- orthorhombic Hf4NaN5(105) surface [Immm, No. 71]: r2SCAN work function 2.04 eV